[DFT (PBEsol)] La2ZnHg5Si2 (Amm2): formation energy per atom = -0.39 eV per atom
[SevenNet-l3i5 (machine-learned potential)] ScAgCuMg (F-43m, cubic): formation energy per atom = -0.23 eV per atom